O-site N dopant in amorphous InGaZnO (In/Ga/Zn = 5/1/3), O site with bonds of 1.92 Å to Ga, 2.14 Å to Zn, and 2.26 and 2.28 Å to In before substitution; HSE06 hybrid DFT (remark: a learned potential made the glass; not checked against measurements, and a related check on crystals missed; one site in one model); ΔE_rxn of O vacancy filling (½N₂ reference, charge 0 → -1, EF = EC, negative when favored) -0.53 eV; ΔE_rxn of O vacancy filling (½N₂ reference, charge +2 → -1, EF = EC, negative when favored) 0.02 eV
O-site F dopant in amorphous InGaZnO (In/Ga/Zn = 1/3/2), where the removed O had bonds to Ga (1.84 and 2.01 Å) and Zn (1.98 and 2.16 Å); DD-PBE0 (remark: a learned potential made the glass; not checked against measurements; one site in one model); ΔE_rxn of O vacancy filling (½F₂ reference, charge 0 → +1, EF = EC, negative when favored) -3.47 eV; ΔE_rxn of O vacancy filling (½F₂ reference, charge +2 → +1, EF = EC, negative when favored) -4.44 eV
nitrogen incorporated in place of oxygen in a low-density amorphous InGaZnO₄ network (mass density 4.75 g/cm³), parent site O, CN = 3: Ga (1.83 Å), Zn (2.00 Å), In (2.06 Å); DD-PBE0 (remark: a learned potential made the glass; not checked against measurements, and a related check on crystals missed; one site in one model); ΔE_rxn of O vacancy filling (½N₂ reference, charge 0 → -1, EF = EC, negative when favored) -0.58 eV; ΔE_rxn of O vacancy filling (½N₂ reference, charge +2 → -1, EF = EC, negative when favored) -2.48 eV
O-site N dopant in amorphous InGaZnO (In/Ga/Zn = 5/1/6), where the removed O had bonds to Zn (2.02 and 2.24 Å) and In (2.14 and 2.36 Å); r2SCAN meta-GGA (remark: a learned potential made the glass; not checked against measurements, and a related check on crystals missed; one site in one model); ΔE_rxn of O vacancy filling (½N₂ reference, charge 0 → -1, EF = EC, negative when favored) 1.30 eV; ΔE_rxn of O vacancy filling (½N₂ reference, charge +2 → -1, EF = EC, negative when favored) 1.95 eV
amorphous indium gallium oxide (1:2 In:Ga) with one O replaced by F, site: O, original coordination: 4 Ga (1.88, 1.94, 2.03, 2.07 Å); HSE06 hybrid DFT (remark: a learned potential made the glass; not checked against measurements; one site in one model); ΔE_rxn of O vacancy filling (½F₂ reference, charge 0 → +1, EF = EC, negative when favored) -3.98 eV; ΔE_rxn of O vacancy filling (½F₂ reference, charge +2 → +1, EF = EC, negative when favored) -4.28 eV
O-site F dopant in amorphous InGaZnO (In/Ga/Zn = 2/1/1), O site originally coordinated by Zn (1.97 Å) and three In (2.16, 2.18 and 2.26 Å); HSE06 (relaxed in HSE06) (remark: a learned potential made the glass; not checked against measurements; one site in one model); ΔE_rxn of O vacancy filling (½F₂ reference, charge 0 → +1, EF = EC, negative when favored) -4.75 eV; ΔE_rxn of O vacancy filling (½F₂ reference, charge +2 → +1, EF = EC, negative when favored) -4.58 eV
O-site N dopant in amorphous InGaZnO (In/Ga/Zn = 3/1/1), O site originally coordinated by Ga (1.87 Å) and three In (2.18, 2.25 and 2.30 Å); HSE06 (relaxed in HSE06) (remark: a learned potential made the glass; not checked against measurements, and a related check on crystals missed; one site in one model); ΔE_rxn of O vacancy filling (½N₂ reference, charge 0 → -1, EF = EC, negative when favored) 0.22 eV; ΔE_rxn of O vacancy filling (½N₂ reference, charge +2 → -1, EF = EC, negative when favored) -0.05 eV
O-site Cl dopant in amorphous InGaZnO (In/Ga/Zn = 4/1/1), site mean; HISS (remark: a learned potential made the glass; not checked against measurements; the sites that gave a value needn't be typical); ΔE_rxn of O vacancy filling (½Cl₂ reference, charge +2 → +1, EF = EC, negative when favored) -1.55 eV
amorphous indium zinc oxide (1:2 In:Zn) with one O replaced by F, at an O site originally bonded to Zn at 1.95 Å, In at 2.15 Å, In at 2.23 Å, Zn at 2.46 Å, In at 2.48 Å; HSE06 (relaxed in HSE06) (remark: a learned potential made the glass; not checked against measurements; one site in one model); ΔE_rxn of O vacancy filling (½F₂ reference, charge 0 → +1, EF = EC, negative when favored) -4.85 eV; ΔE_rxn of O vacancy filling (½F₂ reference, charge +2 → +1, EF = EC, negative when favored) -3.20 eV
F on O's site in amorphous In-Zn oxide (In:Zn = 2:1), at an O site originally bonded to In at 2.11 Å, In at 2.14 Å, In at 2.16 Å, Zn at 2.39 Å; HSE06 hybrid DFT (remark: a learned potential made the glass; not checked against measurements; one site in one model); ΔE_rxn of O vacancy filling (½F₂ reference, charge 0 → +1, EF = EC, negative when favored) -5.50 eV; ΔE_rxn of O vacancy filling (½F₂ reference, charge +2 → +1, EF = EC, negative when favored) -3.54 eV
O-site N dopant in amorphous InGaZnO (In/Ga/Zn = 10/1/1), at the oxygen site whose three bonds to indium measured 2.07, 2.10 and 2.16 Å before defect formation; HSE06 (relaxed in HSE06) (remark: a learned potential made the glass; not checked against measurements, and a related check on crystals missed; one site in one model); ΔE_rxn of O vacancy filling (½N₂ reference, charge 0 → -1, EF = EC, negative when favored) 1.56 eV
O-site N dopant in amorphous InGaZnO (In/Ga/Zn = 1/2/1), O site originally coordinated by two Ga at 1.85 and 1.86 Å and one In at 2.22 Å; DD-PBE0 (remark: a learned potential made the glass; not checked against measurements, and a related check on crystals missed; one site in one model; includes a lasting rearrangement of the glass); ΔE_rxn of O vacancy filling (½N₂ reference, charge 0 → -1, EF = EC, negative when favored) -0.82 eV; ΔE_rxn of O vacancy filling (½N₂ reference, charge +2 → -1, EF = EC, negative when favored) -0.98 eV
amorphous indium gallium oxide (1:1 In:Ga) with one O replaced by Cl, O site originally coordinated by two Ga at 1.98 and 2.04 Å and two In at 2.16 and 2.54 Å; HSE06 (relaxed in HSE06) (remark: a learned potential made the glass; not checked against measurements; one site in one model); ΔE_rxn of O vacancy filling (½Cl₂ reference, charge 0 → +1, EF = EC, negative when favored) -2.27 eV; ΔE_rxn of O vacancy filling (½Cl₂ reference, charge +2 → +1, EF = EC, negative when favored) -2.56 eV
O-site Cl dopant in amorphous InGaZnO (In/Ga/Zn = 2/3/1), O site originally coordinated by two Ga at 1.85 and 2.02 Å and one In at 2.09 Å; HSE06 hybrid DFT (remark: a learned potential made the glass; not checked against measurements; one site in one model); ΔE_rxn of O vacancy filling (½Cl₂ reference, charge 0 → +1, EF = EC, negative when favored) -1.50 eV; ΔE_rxn of O vacancy filling (½Cl₂ reference, charge +2 → +1, EF = EC, negative when favored) -1.18 eV
N on O's site in amorphous In-Ga-Zn oxide (In:Ga:Zn = 1:4:1), at an O site originally bonded to Ga at 1.81 Å, Ga at 1.93 Å, Ga at 1.94 Å; HSE06 hybrid DFT (remark: a learned potential made the glass; not checked against measurements, and a related check on crystals missed; one site in one model; includes a lasting rearrangement of the glass); ΔE_rxn of O vacancy filling (½N₂ reference, charge 0 → -1, EF = EC, negative when favored) -1.10 eV; ΔE_rxn of O vacancy filling (½N₂ reference, charge +2 → -1, EF = EC, negative when favored) -2.06 eV
amorphous gallium zinc oxide (1:5 Ga:Zn) with one O replaced by F, O site originally coordinated by Ga (1.82 Å) and three Zn (1.94, 2.07 and 2.11 Å); r2SCAN meta-GGA (remark: a learned potential made the glass; not checked against measurements; one site in one model); ΔE_rxn of O vacancy filling (½F₂ reference, charge 0 → +1, EF = EC, negative when favored) -4.26 eV; ΔE_rxn of O vacancy filling (½F₂ reference, charge +2 → +1, EF = EC, negative when favored) -4.51 eV